low-density a-InGaZnO$_4$ (ρ = 5.24 g/cm³), Zn atom (bonded to 4 O; 2.47 Å from the defect) at interstitial H (charge -1; as a hydroxyl; nearest metals Zn at 2.5 Å, In at 2.7 Å, In at 2.7 Å, Zn at 3.1 Å and In at 3.3 Å); LAK on r2SCAN geometries (remark: such values missed their lab check; a learned potential made the glass; it may ionize in a larger cell; metals trap two of the electrons, and in HSE06 such forms are almost never as stable as charge +1; includes a lasting rearrangement of the glass); nuclear quadrupole coupling constant C_Q of ⁶⁷Zn: 16.5 MHz